Calculations on SiCl2 adsorbed on Co/Si-terminated CoSi(100) precovered with 10.2 O per nm² (1.17 nm² cell) with rev-vdW-DF2 (remark: the surface itself rearranges; the layer rearranges into a lower form than its reference; may include a further rebuilding of the surface) yield a closest Cl(ads)–Si(surf) contact of 2.26 angstrom and a r_max(Cl–Si), adsorbate-internal bonds of 2.42 angstrom.